Calculated properties

cation-anion co-doped Hf0.5Zr0.5O2 (Gd on 3.12% of metal sites, F on 1.56% of anion sites) in the antipolar orthorhombic Pbca phase (0 GPa, Zr16Hf15GdO63F quasirandom supercell, single configuration) was studied in r²SCAN+rVV10, where its effective coordination number of gadolinium equals 7.0, its mean bond length at Gd sites equals 2.277 Å, its effective coordination number of hafnium equals 6.9, its mean bond length at Hf sites equals 2.135 Å, its effective coordination number of zirconium equals 6.8 and its mean bond length at Zr sites equals 2.150 Å.
Within ωB97M-V//ωB97X-D3(BJ), dissociative electron capture by SnH(NH2)2 in the gas phase giving SnH(NH2) + NH2⁻ (remark: not checked against measurements) is found to have a 0 K thermochemical threshold energy of 0.90 eV.
Within r²SCAN, a free-standing 1.75 nm thick (0001) film of molybdenum monophosphide (space group P-6m2) (thickness 11 atomic layers, two Mo-terminated surfaces, plus an ordered top-side F adlayer, areal density 5.5 at./nm², T = 300 K, I ∥ [11-20]) (remark: not checked against measurements) is found to have a width-normalized ballistic conductance at ΔE_F = -0.2 eV of 12.3 G₀/nm, a width-normalized ballistic conductance at ΔE_F = -0.1 eV of 11.1 G₀/nm, a width-normalized ballistic conductance at ΔE_F = +0.1 eV of 12.0 G₀/nm and a width-normalized ballistic conductance at ΔE_F = +0.2 eV of 12.2 G₀/nm.
HF-covered Si(100), 0.8 molecules/nm² adsorbed on the clean p(2×2) buckled-dimer reconstruction (1.18 nm² surface cell) was studied in HSE06//r²SCAN+rVV10 (remark: r2SCAN+rVV10 missed its lab check on level shifts), where its shift of the vacuum level from the unmodified surface, relative to the potential deep in the slab equals 0.12 eV.
A Zn atom (neighbours O at 1.89, 1.92 and 2.09 Å; nearest metal Ga at 2.92 Å; 2.3 Å from the defect) at an O vacancy (charge +1; the missing O was bonded to 2 In and 2 Zn; nearest metals In at 1.9 Å, In at 2.3 Å, Zn at 2.3 Å, Zn at 2.4 Å and Zn at 3.4 Å) in amorphous In-Ga-Zn-O (In:Ga:Zn = 1:3:2) was studied in r²SCAN (remark: a learned potential made the glass; this form is never the stable one in HSE06), where its s-projected atomic spin population (PAW sphere) equals 0.016 electrons, its p-electron spin moment of the atom within its PAW sphere equals 0.015 electrons and its atomic d spin population ρ_d within the PAW radius equals 0.007 electrons.
The reaction Mo(NMe2)3* + H2 → MoH(NMe2)2* + HNMe2 on amorphous SiO2 with 4.1 OH per nm², carrying the product of O-H* + Mo(NMe2)4 → O-Mo(NMe2)3* + HNMe2 (1.45 nm² cell, gas at 10 Pa) was studied in transition-state theory on r²SCAN+rVV10 (remark: not checked against measurements; a structure isn't fully relaxed; one patch of a glass that a learned potential made; the slab has a lower form), where its log10 of the rate constant of the reverse reaction in s⁻¹ at 250 °C equals 8.1, its E_a for desorption of the gaseous product (Arrhenius, 250 °C) equals 0.61 eV, its lg(A/s⁻¹), desorption of the gaseous product, T = 250 °C equals 17.9, its log10 of the rate coefficient for desorption of the gaseous product in s⁻¹ at 250 °C equals 12.0 and its log10 of the reactive sticking probability at 250 °C equals -10.9.
bismuth cluster (n = 4) on a bare monoclinic-phase HfO2(-111) substrate (putative global minimum, unreacted with the surface) was studied in r²SCAN+rVV10 (remark: this method missed its lab check), where its energy gain per atom on clustering of isolated adatoms (positive if clustering is favorable) equals 1.32 eV, its binding energy of one atom to the rest of the adsorbed cluster, relative to an isolated adatom (positive if bound) equals 1.84 eV, its per-atom atomization energy of the supported cluster, to free atoms and the bare surface equals 2.28 eV and its dissociation energy into adsorbed 2-atom and 2-atom clusters equals 1.85 eV.
Within ωB97M-V without VV10//ωB97X-D3(BJ), gaseous SO2Br (name: bromodioxosulfur) (remark: not checked against measurements) is found to have an average static electronic dipole polarizability of 7.89 Å^3.
vacancy-compensated Cr-doped Pca2₁ Hf0.5Zr0.5O2, Cr on 6.25% of cation sites and vacancies on 1.56% of O sites (zero stress, one Hf15Zr15Cr2O63 SQS supercell, coherent switching, oxygen moving across the cation planes, Pbcm pathway) was studied in r²SCAN+rVV10, where its mean distance moved by the anions relative to the cations equals 0.761 Å and its effective anion charge averaged over the switching path equals -2.04 e.
the silicon–molybdenum neutral-atom pair in isolation (lowest state found, referenced to the free atoms) was studied in scalar-relativistic MP2 (remark: not checked against measurements), where its interatomic potential at 2.2 Å equals -1.495 eV.
An In atom (with a share of the trapped electrons; neighbours O at 2.10, 2.20, 2.30 and 2.40 Å; nearest metal Zn at 2.68 Å; 4.08 Å from the defect) at interstitial H (charge -1; as a hydroxyl; nearest metals Ga at 2.4 Å, Zn at 2.5 Å, Zn at 2.6 Å, Ga at 2.8 Å and Ga at 3.0 Å) in amorphous In-Ga-Zn-O (In:Ga:Zn = 1:1:4) was studied in LAK ΔSCF on r²SCAN geometries (remark: not checked against measurements; a learned potential made the glass; it may ionize in a larger cell; metals trap two of the electrons, and in HSE06 such forms are almost never as stable as charge +1; without the cell's charged background, about 0.2 eV higher per unit of positive charge), where its ΔBE(In 3d) relative to the In mean in the defect-free film equals -0.61 eV.
Within TASK on r²SCAN geometries, Sb-doped 4H-SiC (P6₃mc, 3.0×10²¹ cm⁻³, 6.25% of Si sites substituted) (neutral dopant in a periodic supercell, quasi-cubic site with 4 C neighbors, undoped r2SCAN lattice parameters, 3m site symmetry, without SOC) (remark: not checked against measurements; another form is close in energy, and other methods may prefer it) is found to have a dopant-induced shift of the lowest CBM sublevel of -0.309 eV, a spectral weight (split conduction band edge, lowest level) of 84 %, a shift of the second-lowest split CBM level upon doping of 0.039 eV and a spectral weight of the second-lowest CBM-derived level of 7 %.